Computed values

crystal & symmetry & case & functional & remark & result & expt. \\
\hline
Al4Si4As3P & Cm, No. 8 & - & DFT-PBEsol & doubtful & average electronic part of the relative permittivity 10.89; mean long-wavelength refractive index 3.301 & - \\
BaSnO3 & Cmcm, No. 63 & - & r²SCAN+D3(BJ)-ATM & - & average electronic part of the relative permittivity 4.245; mean long-wavelength refractive index 2.060 & BaSnO3 (Pm-3m): electronic permittivity = 3.39 (single crystal, 298 K, melt-grown, ellipsometry); BaSnO3 (cubic perovskite, Pm-3m): refractive index = 1.94 (single crystal, at 1000 nm) \\
Al4SnO8 & C2/m, No. 12 & - & DFT-PBEsol & - & average electronic part of the relative permittivity 3.308; mean long-wavelength refractive index 1.819 & - \\
LuSeF & Cmcm, No. 63 & - & SOGGA & - & average electronic part of the relative permittivity 5.447; mean long-wavelength refractive index 2.334 & - \\
Sr5AsP7 & Cm, No. 8 & - & DFT-PBEsol & doubtful & average electronic part of the relative permittivity 9.763; mean long-wavelength refractive index 3.125 & - \\
CsTiO6Cl & P312, No. 149 & +2.4% biaxial strain in the (0001) plane & DFT-PBEsol & doubtful & average electronic part of the relative permittivity 4.091; mean long-wavelength refractive index 2.023 & - \\
Mg2Cd2ZnS5 & Cm, No. 8 & - & r²SCAN+D3(BJ)-ATM & - & average electronic part of the relative permittivity 4.701; mean long-wavelength refractive index 2.168 & - \\
Mg2Cd4S3Se3 & P3m1 & at 4.5 GPa & DFT-PBEsol & doubtful & average electronic part of the relative permittivity 5.926; mean long-wavelength refractive index 2.434 & - \\
LN-type ZnSnO3 & - & - & r²SCAN+D3(BJ) & - & average electronic part of the relative permittivity 4.295; mean long-wavelength refractive index 2.072 & - \\
Al4CO4 & Cmc21 & - & r²SCAN+D4 & - & average electronic part of the relative permittivity 3.143; mean long-wavelength refractive index 1.773 & Al4CO4 (orthorhombic): refractive index = 2.01 (at 589 nm, greatest principal value) \\
NaLaSn2O6 & R3, No. 146 & - & DFT-r2SCAN & doubtful & average electronic part of the relative permittivity 4.123; mean long-wavelength refractive index 2.030; optical anisotropy Δn (ne − no) -0.038 & - \\
TlCdRhI6 & P312, No. 149 & - & DFT-PBEsol & doubtful & average electronic part of the relative permittivity 7.302; mean long-wavelength refractive index 2.702 & - \\
KCd2AlS4 & I-42m, No. 121 & - & AK13 & - & average electronic part of the relative permittivity 4.157; mean long-wavelength refractive index 2.039 & - \\
SrCaCd4Se6 & C2, No. 5 & - & DFT-r2SCAN & - & average electronic part of the relative permittivity 7.733; mean long-wavelength refractive index 2.781 & - \\
Na2BF5 & I41/amd, No. 141 & - & DFT-PBEsol & - & average electronic part of the relative permittivity 1.725; mean long-wavelength refractive index 1.313; optical anisotropy Δn (ne − no) -0.009 & - \\
CsK4CuO2S & P4/mmm, No. 123 & - & DFT-PBEsol & doubtful & average electronic part of the relative permittivity 3.369; mean long-wavelength refractive index 1.836 & - \\